DFT results

DFT (r2SCAN) run on Zr3O in R-3c, (10-10) surface finished: surface energy = 1.94 J/m2